## the reaction Ru(cod)(CO)3* → Ru(cyclo[CCH2CH2CHCHCH2CH2CH])(CO)3* + H* on Ru(0001), cod: 1,5-cyclooctadiene
r²SCAN+rVV10//rev-vdW-DF2 results
remark: the same calculation in rev-vdW-DF2 missed its lab check; a ligand is bound by another atom than usual
activation energy from the adsorbed reactant: 0.35 eV